Computed values

compound; symmetry; case; theory; remark; result
MnAlF5; Cmcm; no spin; GGA-PBEsol; -; theoretical band gap 0.00 eV
MgZnPI; #156; at 2 gigapascals; GGA-PBEsol; -; volume change -5.835 %
barium niobium antimonide BaNbSb2; #139; keeping the BaWSb2 lattice; GGA-PBEsol; -; "mean NN distance 2.991 Å; mean distance between the niobium site and the 8 closest atoms 2.889 Å"
rubidium gadolinium bis(molybdate) (RbGdMo2O8); #15; -; PBE+U; -; formation energy per atom -2.57 eV/atom
ordered Hf0.5Ti0.5O2; #18; [100], [010] shear strain component = +1.5%; MACE-MPA-0 (machine-learned potential); -; "total energy per atom referenced to zero strain 0.840 meV atom⁻¹; τ 1.559 GPa"
TiMoRu2 intermetallic; #123; uniaxial ε_[001] = +3%, ε_⊥ = 0; GGA-PBE; doubtful; total energy per atom referenced to zero strain 12.05 meV atom⁻¹
Sc3SnC; Pm-3m; -; r²SCAN; without LO-TO splitting; ω_max(Γ) 503 cm^-1
dinickel germanide (Ni2Ge); #194; at 6 gigapascals; PBE+SOC; -; mean density of states in a window of roughly ±0.2 eV centred on E_F 0.578 states/eV per atom
CoBrCl; -; sheet; GGA-PBEsol; doubtful; wavenumber of the lowest-lying optical phonon at the Brillouin zone centre (negative if imaginary) -74.74 cm^-1
CrTaS4; Cmmm; -; SevenNet-l3i5 (machine-learned potential); -; formation energy per atom -0.71 eV/atom
WSeTe; R3m; -; PBE+D3(BJ); -; volume per atom 22.0 A^3/atom
lithium tungsten oxide Li8WO6; #148; under biaxial strain of +1.5% in the (0001) plane; GGA-PBEsol; -; "total energy per atom referenced to zero strain 2.214 meV atom⁻¹; mean in-plane stress (negative in compression) 2.985 GPa"
ordered W0.25Mo0.75S1.5Se0.5; #6; +1% [010] uniaxial strain; PBE+D3(BJ); -; "directional harmonic mean hole mass ⟨1/m_h*⟩⁻¹ 0.733 m_e; total energy per atom referenced to zero strain 1.051 meV atom⁻¹; applied uniaxial stress (σ > 0 for tension) 2.021 GPa"
NaBiF2Br2; #99; -; GGA-PBE; doubtful; directional harmonic mean hole mass ⟨1/m_h*⟩⁻¹ 2.651 m_e
MnFe intermetallic; #221; +1.5% [111] uniaxial strain; MEAM (force field); -; "total energy per atom referenced to zero strain 2.106 meV atom⁻¹; applied uniaxial stress (σ > 0 for tension) 3.682 GPa"
lead germanide PbGe9; #44; -; PET-OMat-S (machine-learned potential); -; volume per atom 25.7 A^3/atom
EuSrO2; P4/mmm; -; GGA-PBE; -; "a-axis lattice constant 3.627 Å; lattice parameter c 5.142 Å; density ρ 6.669 g/cm³; mean NN distance 2.564 Å"
scandium iron silicide ScFeSi3; #65; -; GGA-PBE; -; total magnetic moment per atom 0.00 μB per atom
ordered Ta0.5Nb0.5As0.5Sb0.5; #7; -; PET-OMat-S (machine-learned potential); -; volume per atom 19.7 A^3/atom
ordered TiGa0.5Al0.5; #65; +1.5% (100) biaxial strain, out-of-plane dimension fixed; LDA; -; theoretical band gap 0.00 eV
ordered In0.5Ga0.25Al0.25Sb; #160; -; LDA; -; formation energy per atom -0.12 eV/atom
ruthenium palladium nickel silicide RuPd2NiSi4; #6; -1.2% [100] uniaxial strain; MACE-MPA-0 (machine-learned potential); -; "total energy per atom referenced to zero strain 1.296 meV atom⁻¹; applied uniaxial stress (σ > 0 for tension) -2.522 GPa"
CrMnPSb; #156; keeping the CrMnPAs lattice; GGA-PBE; -; "mean density of states in a window of roughly ±0.2 eV centred on E_F 0.716 states/eV per atom; ⟨v_F⟩ 3.182 10⁵ m/s; spin polarisation near the Fermi level -3.98 %; max. atomic spin moment m_s 2.193 μB"
Co2PtNi2 intermetallic; #160; under biaxial strain of +3.6% in the (11-20) plane; GGA-PBEsol; -; "mean density of states in a window of roughly ±0.2 eV centred on E_F 1.299 states/eV per atom; spin polarisation near the Fermi level -72.91 %; max. atomic spin moment m_s 1.824 μB; total energy per atom referenced to zero strain 41.29 meV atom⁻¹; mean in-plane stress (negative in compression) 14.80 GPa"